{"compound": "InGaZnO₄ in the amorphous state", "system": "In atom (neighbours O at 2.01, 2.05, 2.08, 2.30 and 2.34 Å; nearest metal Ga at 3.14 Å; 4.95 Å from the defect) at an O vacancy holding two H (charge +1; as two H on metals; the missing O was bonded to 1 Ga and 2 Zn; nearest metals Zn at 1.7 Å, Zn at 2.6 Å, Ga at 3.5 Å, Zn at 3.5 Å and Zn at 3.5 Å)", "method": "LAK on r2SCAN geometries", "remark": "a learned potential made the glass; the isotropic part lacks core polarization; this form is never the stable one in HSE06", "isotropic ¹¹⁵In hyperfine coupling [MHz]": 13.2, "principal ¹¹⁵In hyperfine value (smallest in size) [MHz]": 12.5, "principal ¹¹⁵In hyperfine value (middle in size) [MHz]": 12.5, "principal ¹¹⁵In hyperfine value (largest in size) [MHz]": 14.7}
{"compound": "amorphous oxide of In and Zn in the atomic ratio 1:3", "system": "In atom (neighbours O at 2.02, 2.08, 2.10 and 2.12 Å; nearest metal Zn at 2.88 Å; 2.63 Å from the defect) at an O vacancy (charge +1; the missing O was bonded to 1 In and 3 Zn; nearest metals Zn at 1.9 Å, Zn at 1.9 Å, Zn at 2.5 Å, In at 2.6 Å and In at 3.3 Å)", "method": "HSE06 on r2SCAN geometries", "remark": "not checked against measurements; a learned potential made the glass; it may ionize in a larger cell; this method's Ga and In couplings were 30 to 70% too small in two measured radicals; the isotropic part lacks core polarization; this form is never the stable one in HSE06", "isotropic ¹¹⁵In hyperfine coupling [MHz]": 104, "principal ¹¹⁵In hyperfine value (smallest in size) [MHz]": 102, "principal ¹¹⁵In hyperfine value (middle in size) [MHz]": 103, "principal ¹¹⁵In hyperfine value (largest in size) [MHz]": 107}
{"compound": "amorphous In-Ga-Zn oxide (In:Ga:Zn = 1:3:2)", "system": "In atom (neighbours O at 2.13, 2.16, 2.17 and 2.37 Å; nearest metal Ga at 3.19 Å; 2.07 Å from the defect) with the most spin in its sphere at an O vacancy (charge +1; the missing O was bonded to 1 In and 2 Ga; nearest metals In at 2.1 Å, Ga at 2.1 Å, Ga at 2.8 Å, Ga at 3.2 Å and Ga at 3.3 Å)", "method": "r2SCAN meta-GGA", "remark": "not checked against measurements; a learned potential made the glass; it may ionize in a larger cell; this method's Ga and In couplings were 30 to 70% too small in two measured radicals; the isotropic part lacks core polarization; this form is never the stable one in HSE06", "isotropic ¹¹⁵In hyperfine coupling [MHz]": 4822, "principal ¹¹⁵In hyperfine value (smallest in size) [MHz]": 4773, "principal ¹¹⁵In hyperfine value (middle in size) [MHz]": 4777, "principal ¹¹⁵In hyperfine value (largest in size) [MHz]": 4915}
{"compound": "amorphous oxide of In and Zn in the atomic ratio 1:1", "system": "In atom (neighbours O at 2.15, 2.21, 2.30 and 2.31 Å; nearest metal Zn at 3.13 Å; 2.02 Å from the defect) with the most spin in its sphere at an O vacancy (charge +1; the missing O was bonded to 2 In and 1 Zn; nearest metals In at 2.0 Å, Zn at 2.1 Å, In at 2.3 Å, In at 3.1 Å and Zn at 3.8 Å)", "method": "LAK on r2SCAN geometries", "remark": "not checked against measurements; a learned potential made the glass; it may ionize in a larger cell; the isotropic part lacks core polarization; this form is never the stable one in HSE06", "isotropic ¹¹⁵In hyperfine coupling [MHz]": 5151, "principal ¹¹⁵In hyperfine value (smallest in size) [MHz]": 5062, "principal ¹¹⁵In hyperfine value (middle in size) [MHz]": 5069, "principal ¹¹⁵In hyperfine value (largest in size) [MHz]": 5323}
{"compound": "amorphous In-Ga-Zn-O (In:Ga:Zn = 2:1:1)", "system": "In atom (neighbours O at 2.10, 2.14, 2.17, 2.25, 2.25 and 2.33 Å; nearest metal Ga at 3.07 Å; 4.38 Å from the defect) at an O vacancy (charge +1; the missing O was bonded to 3 In and 1 Zn; nearest metals In at 1.4 Å, In at 2.5 Å, In at 2.6 Å, Zn at 2.6 Å and Zn at 3.6 Å)", "method": "LAK on r2SCAN geometries", "remark": "not checked against measurements; a learned potential made the glass; it may ionize in a larger cell; the isotropic part lacks core polarization; this form is never the stable one in HSE06", "isotropic ¹¹⁵In hyperfine coupling [MHz]": 166, "principal ¹¹⁵In hyperfine value (smallest in size) [MHz]": 163, "principal ¹¹⁵In hyperfine value (middle in size) [MHz]": 163, "principal ¹¹⁵In hyperfine value (largest in size) [MHz]": 171}